Simulation summary

Sc$_2$Ba$_2$O$_5$ (P4/mmm) was studied in r²SCAN, where its atomic volume equals 16 Å³/atom.
Within r²SCAN, Sn$_4$Pa (I4/m) is found to have a theoretical energy gap of 0.0 eV.